First-principles data

crystal & space group & case & method & result & expt. \\
\hline
orthorhombic V$_{2}$Se$_{5}$ & Pmmn, No. 59 & - & HSE06+D3(BJ) & volume 27 Å³/atom & - \\
monoclinic Tl$_{2}$S & C2/m, No. 12 & - & r²SCAN & formation energy -0.4 eV/atom & Tl2S (R-3): formation enthalpy = -97.1 kJ/mol, or -0.335 eV/atom (298 K) \\
tetragonal Pb$_{3}$SnSe$_{4}$ & I4/mmm, No. 139 & - & r²SCAN & lattice constant a 6.143 Å; lattice constant c 12.28 Å; density 7.569 g/cm³; mean distance to the nearest neighbour 3.053 Å & - \\
2H-WSe$_{2}$ & P6$_{3}$/mmc, No. 194 & +2.25% shear deformation between [1$\bar{1}$00] and [11$\bar{2}$0] & DD-RSH-CAM & median energy of the optical transitions 4.814 eV & - \\